{"formula": "HfSb2(101) surface", "sg": "I4/mcm, no. 140", "case": "4.5 Å thick", "xc": "r2SCAN+SOC", "calculated band gap [eV]": 0.0}
{"formula": "Al9Mo2Ni", "sg": "P1, no. 1", "xc": "LDA", "average DOS within approximately ±0.4 eV of the Fermi level [states/eV per atom]": 0.465}